Simulation summary

[r²SCAN] TaNbN2 [P-3m1], neutral point defect V_Ta, pure-element reservoirs, 36-atom supercell: formation energy = 2.46 eV
[r²SCAN+SOC] CdHg3Zn3Te7 [R3m], neutral Zn-on-Hg antisite (site 2 of 3), 42-atom cell, from the pure elements (remark: doubtful: it includes the strain energy of another functional's geometry): formation energy = -0.68 eV